{"compound": "monoclinic BiTeO4", "space_group": "No. 9", "method": "hybrid DFT (HSE06)", "calculated smallest valence-to-conduction band separation at the same k-point [eV]": 3.90}